Formula; Case; Functional; Remark; Result
clean TiN (100) facet; "reaction HfCl4 → HfCl3* + Cl* at a full inhibitor layer of butanal (bound by butanal → C4H7O* + ½ H2; 5.6 per nm²), less one molecule per cell,, 1.78 nm² periodic slab model"; rev-vdW-DF2//r²SCAN+rVV10; "not checked against measurements; from a constrained structure, not a true saddle; other bonds change too; the top may be a constrained point on the way into the layer"; "transition-state energy (relative to the separated reactants) 0.37 eV; shift of the transition-state energy by the inhibitor (inhibited less uninhibited surface, each at its best site) 2.04 eV"
clean amorphous Al2O3; reaction Ru(dmbd)(CO)3 → Ru(dmbd)(CO)2* + CO (Ru(dmbd)(CO)3 = tricarbonyl(2,3-dimethylbutadiene)ruthenium), 1.11 nm² periodic slab model; HSE06-D3(BJ)//r²SCAN+rVV10; "not checked against measurements; one patch of a glass that a learned potential made"; "reaction energy (from the separated reactants to the adsorbed products) -0.25 eV; reaction energy (from the separated reactants to the separated products) 0.03 eV; desorption energy of the gaseous product 0.28 eV"
bare Ru(0001); "reaction HfCp(NMe2)3 → Hf(C5H5)(NMe2)2* + NMe2* (HfCp(NMe2)3 = (cyclopentadienyl)tris(dimethylamido)hafnium) at a full inhibitor layer of benzenethiol (bound by PhSH → C6H5S* + ½ H2; 1.9 per nm²), 1.57 nm² cell, gas at 10 Pa"; transition-state theory on r²SCAN+rVV10; "not checked against measurements; the inhibitors move aside, over an unknown barrier; the product can fall back, so it assumes a further step that takes 1 s; with estimated vibrations"; "log10 of the net rate per site in s⁻¹, ignoring competing reactions (150 °C) -20.8; log10 of the net rate per site in s⁻¹, ignoring competing reactions (250 °C) -19.8; log10 of the net rate per site in s⁻¹, ignoring competing reactions (350 °C) -19.8"
clean amorphous HfO2; "reaction [C6H7N]* + HfCl4 → [C6H7N]·HfCl4* at a full inhibitor layer of aniline (bound by aniline → C6H6N* + H*; 1.7 per nm²), 1.19 nm² periodic slab model"; optB88-vdW//r²SCAN+rVV10; "not checked against measurements; one patch of a glass that a learned potential made"; "reaction energy (from the separated reactants to the adsorbed products) -1.61 eV; reaction energy (from the separated reactants to the separated products) 1.25 eV"
a-SiO2 slab with 4.1 surface OH per nm²; "reaction C10H23Si* + H2O → C10H24OSi + H* at a full inhibitor layer of (dimethylamino)dimethyl(octyl)silane (bound by SiMe2(nOct)(NMe2) + H* → SiC10H23* + C2H7N; 2.8 per nm²), 1.45 nm² supercell, gas pressure 10 Pa"; transition-state theory on ωB97M-V//r²SCAN+rVV10; "r2SCAN+rVV10 missed its lab check on layers' densities and losses; one patch of a glass that a learned potential made; the reference surface relaxed to a lower form; the slab has a lower form"; "Arrhenius activation energy of the reaction from the adsorbed state (250 °C) 1.18 eV; log10 of the rate constant of the reaction from the adsorbed state in s⁻¹ (250 °C) -1.5; log10 of the reverse rate constant in s⁻¹ (250 °C) 1.6; Arrhenius activation energy of desorption of the gaseous product (250 °C) 1.36 eV; log10 of the rate constant of desorption of the gaseous product in s⁻¹ (250 °C) 6.4; log10 of the reaction probability per collision (250 °C) -13.7"
bare (110) face of tungsten; "AlCl3 adsorbed on a full inhibitor layer of aniline (bound by aniline → C6H6N* + ½ H2; 2.7 per nm²), less one molecule per cell,, 1.48 nm² supercell, gas pressure 10 Pa"; transition-state theory on rev-vdW-DF2//r²SCAN+rVV10; "not checked against measurements; with estimated vibrations"; log10 of the equilibrium fractional coverage by the intact molecule, ignoring reactions (250 °C) 0.0
hydroxylated rutile-type SnO2(110) with 4.7 μ1-OH and 4.7 μ2-OH per nm²; "reaction O-H* + Ru(EtCp)2 → O-Ru(EtCp)* + EtCpH (Ru(EtCp)2 = bis(ethylcyclopentadienyl)ruthenium) at a full inhibitor layer of (dimethylamino)trimethylsilane (bound by SiMe3(NMe2) + H* → SiC3H9* + C2H7N; 2.3 per nm²), 1.29 nm² supercell, gas pressure 10 Pa"; transition-state theory on r²SCAN+rVV10; "not checked against measurements; from a constrained structure, not a true saddle; its electronic state is in doubt; sensitive to the slab's thickness; the final products' energy is unknown; with estimated vibrations"; "log10 of the net rate per site in s⁻¹, ignoring competing reactions (150 °C) -64.5; log10 of the net rate per site in s⁻¹, ignoring competing reactions (250 °C) -52.2; log10 of the net rate per site in s⁻¹, ignoring competing reactions (350 °C) -43.8"
bare (110) face of molybdenum; "reaction MoF6 → MoF4* + F* + F* at a full inhibitor layer of butanethiol (bound by BuSH → C4H9S* + ½ H2; 5.9 per nm²), less one molecule per cell,, 1.54 nm² supercell, gas pressure 10 Pa"; transition-state theory on rev-vdW-DF2//r²SCAN+rVV10; "not checked against measurements; from a constrained structure, not a true saddle; the inhibitors move aside, over an unknown barrier; with estimated vibrations"; "log10 of the reverse rate constant in s⁻¹ (400 °C) 5.8; log10 of the reaction probability per collision (400 °C) 0.0"
bare cubic TaN(100), distorted; (cyclopentadienyl)tris(dimethylamido)hafnium adsorbed, 1.54 nm² cell, gas at 10 Pa; transition-state theory on optB88-vdW//r²SCAN+rVV10; "not checked against measurements; a structure isn't fully relaxed; includes a rearrangement of the surface; its electronic state is in doubt; the ideal slab's distortion is peculiar to this cell"; log10 of the equilibrium fractional coverage by the intact molecule, ignoring reactions (250 °C) 0.0
NH2/NH-terminated amorphous Si3N4 (4.3 NH2/nm², 4.3 NH/nm²); "reaction [C6H5O]* + Ru(EtCp)2 → EtCp* + [C6H5O]Ru(EtCp) (Ru(EtCp)2 = bis(ethylcyclopentadienyl)ruthenium) at a full inhibitor layer of phenol (bound by phenol → C6H5O* + H*; 1.7 per nm²), less one molecule per cell,, 1.16 nm² supercell, gas pressure 10 Pa"; transition-state theory on optB88-vdW//r²SCAN+rVV10; "not checked against measurements; from a constrained structure, not a true saddle; its edge-sharing tetrahedra may be unusually reactive; one patch of a glass that a learned potential made; the final products' energy is unknown; the slab has a lower form; with estimated vibrations"; "log10 of the net rate per site in s⁻¹, ignoring competing reactions (150 °C) -49.8; log10 of the net rate per site in s⁻¹, ignoring competing reactions (250 °C) -38.6; log10 of the net rate per site in s⁻¹, ignoring competing reactions (350 °C) -32.6"
bare Cu(111); "bis(ethylcyclopentadienyl)ruthenium adsorbed on a full inhibitor layer of 1,2,4-triazole (bound by triazole → C2H2N3* + ½ H2; 5.4 per nm²), less one molecule per cell,, 1.48 nm² cell, gas at 10 Pa"; transition-state theory on r²SCAN+rVV10; "not checked against measurements; with estimated vibrations"; log10 of the equilibrium fractional coverage by the intact molecule, ignoring reactions (250 °C) -7.9
disordered RuO2 layer on Ru(0001), with 3.8 OH per nm² (a model of ruthenium's native oxide); inhibitor layer of butylphosphonic acid (bound by BuPO3H2 + OH* → PC4H10O3* + H2O), 1.57 nm² periodic slab model; RPBE//r²SCAN+rVV10; "r2SCAN+rVV10 missed its lab check on layers' densities and losses; its electronic state is in doubt; one patch of a glass that a learned potential made; sensitive to the site"; saturation coverage (until sites run out or further molecules gain over 1.5 eV less than the first) 3.8 molecules per nm²